First-principles data

- Tl3GaAlSb5 [Imm2, #44], biaxially strained by -0.8% in the (010) plane: r²SCAN a-axis lattice constant 4.528 Å, length of lattice vector b 4.592 Å, c-axis length 32.27 Å, theoretical density 6.528 g/cm3, average nearest-neighbor distance ⟨dNN⟩ 2.760 Å, shortest Ga–neighbor distance in the first coordination shell 2.692 Å
- ordered In2Se0.5S0.5 [Amm2, #38], biaxially strained by +0.5% in the (001) plane: GGA-PBEsol cell volume per atom 25.1 Å^3/atom
- cobalt digermanide [C2/m, #12]: HSEsol average DOS within approximately ±0.2 eV of the Fermi level 0.327 states/eV per atom
- CoAl5 [P-62m]: GGA-PBEsol theoretical density 3.754 g/cm3, average nearest-neighbor distance ⟨dNN⟩ 2.654 Å, a-axis lattice constant 4.756 Å, c-axis length 4.376 Å, average nearest-neighbor distance at the 12-coordinate Co site 2.701 Å